Q: What does r²SCAN give for Ag5Mg2Li5(40-1) surface in C2/m (remark: perhaps lowered by a distortion)?
A: The surface energy is 0.7 J/m2.

Q: What does r²SCAN give for CuAg2SbTe4(101) surface in I-42m?
A: The surface energy is 0.2 J/m2.

Task: estimate the r²SCAN result for ZrOSe(211) surface in P2_13.
Answer: surface energy 0.9 J/m2

Task: estimate the r²SCAN result for CdBa2TeO6(01-12) surface in R-3 (remark: may be polar).
Answer: surface energy 1.1 J/m2

Q: What does r²SCAN give for Fe13Si2(111) surface in P-1?
A: The surface energy is 2.5 J/m2.

Q: What does r²SCAN give for the (0001) surface of AlSiTe in R-3m?
A: The surface energy is 0.0 J/m2.

Q: What does r²SCAN give for SnHgAg2Te4(101) surface in I-4?
A: The surface energy is 0.2 J/m2.

Q: What does r²SCAN give for the (010) surface of Ag2GeS3 in Cmc21?
A: The surface energy is 0.3 J/m2.

Q: What does r²SCAN give for MgTh(110) surface in Pm-3m?
A: The surface energy is 1.1 J/m2.

Task: estimate the r²SCAN result for the (310) surface of hafnon (HfSiO4).
Answer: surface energy 1.4 J/m2

Task: estimate the r²SCAN result for the (14-50) surface of Li3FeF6 in R-3.
Answer: surface energy 0.5 J/m2

Task: estimate the r2SCAN+rVV10 result for the (010) surface of wurtzite-stannite Cu2CdGeS4 in Pmn21.
Answer: surface energy 0.4 J/m2

Q: What does r²SCAN give for Zr5Si3B(21-30) surface in P6_3/mcm?
A: The surface energy is 2.0 J/m2.

Task: estimate the r²SCAN result for the (101) surface of Zr2Co in I4/mcm.
Answer: surface energy 1.9 J/m2

Q: What does r²SCAN give for Hf5ScSi4(310) surface in P4/m?
A: The surface energy is 2.1 J/m2.

Q: What does r²SCAN give for the (100) surface of Zr3Sb in I-4?
A: The surface energy is 1.6 J/m2.

Task: estimate the r2SCAN+rVV10 result for Sn2BaS3(012) surface in P2_1/m.
Answer: surface energy 0.5 J/m2

Q: What does r²SCAN give for Al2SiS(110) surface in I-42d?
A: The surface energy is 0.8 J/m2.

Q: What does r²SCAN give for ZnCd3Se4(103) surface in I-42m?
A: The surface energy is 0.5 J/m2.

Task: estimate the r²SCAN result for Ru6ZrP4(20-21) surface in P-6m2.
Answer: surface energy 2.0 J/m2

Q: What does r²SCAN give for Ta2Bi4O11(101) surface in P-1?
A: The surface energy is 0.5 J/m2.

Q: What does r²SCAN give for the (20-21) surface of TiV2GaC2 in P63/mmc?
A: The surface energy is 2.2 J/m2.

Task: estimate the r²SCAN result for ZnAgMg4(112) surface in I422.
Answer: surface energy 0.9 J/m2

Task: estimate the r²SCAN result for ZrY2O5(001) surface in Pnma.
Answer: surface energy 1.1 J/m2

Task: estimate the r²SCAN result for Y3C5(101) surface in P4/mmm.
Answer: surface energy 1.4 J/m2

Q: What does r²SCAN give for Ir4NaSb12(301) surface in Im-3?
A: The surface energy is 1.0 J/m2.

Q: What does r²SCAN give for BaSb2O6(10-12) surface in P-31m?
A: The surface energy is 0.9 J/m2.

Q: What does r2SCAN+rVV10 give for Ga4HgAs4S(101) surface in I-4?
A: The surface energy is 0.7 J/m2.

Q: What does r²SCAN give for AlPdCaSi2(101) surface in I-4m2?
A: The surface energy is 1.2 J/m2.

Task: estimate the r²SCAN result for Rh6NbZr(0001) surface in P6_3/mmc.
Answer: surface energy 2.3 J/m2

Q: What does r²SCAN give for Sn2Al2Ca3SiO12(101) surface in I4_1/acd?
A: The surface energy is 1.9 J/m2.

Task: estimate the r2SCAN+rVV10 result for CuRb3Te2(11-20) surface in R-3c.
Answer: surface energy 0.2 J/m2